First-principles data

* orthorhombic LaCo2Ga5(1 0 0) slab [Immm], 4.0 Å film: DFT (r2SCAN) electron work function 3.87 eV
* K2Pt [Fm-3m], Cs substituting for K, 1 in 16: r2SCAN+D3(BJ)+SOC ΔE_sub -0.09 eV
* cubic ScFeZn4 [F-43m], neutral vacancy on the Sc sublattice (VSc), 24-atom cell: DFT (PBEsol) average outward relaxation of the first-neighbor shell around the defect -0.033 Å, maximum change in position of a host atom 0.039 Å
* orthorhombic TiRhSi [Pnma]: PET-OMat-S (machine-learned potential) V/N 14.6 Å3/atom
* Ti3Ni4Bi4 [I-42m]: SevenNet-0+D3(BJ) (machine-learned potential) Voigt–Reuss–Hill shear modulus 30.14 GPa, Young's modulus (Voigt–Reuss–Hill average) 83.61 GPa, C11 175.2 GPa, C12 88.92 GPa, C13 94.50 GPa, C33 208.9 GPa
* trigonal Ta2WCo9(0001) slab [P-3m1], 18.6 Å film: hybrid DFT (HSE06) (remark: doubtful: it includes the strain energy of another functional's geometry) specific surface energy 3.05 J/m^2
* tetragonal MoIr5Al4 [P4/mmm]: DFT (r2SCAN) mean density of states in a window of roughly ±0.2 eV centred on EF 0.296 states/eV per atom
* hexagonal rubidium nickel tribromide(10-10) slab [P6_3/mmc], 12.5 Å film: HISS (remark: not the ground state) maximum local spin moment 1.690 Bohr magnetons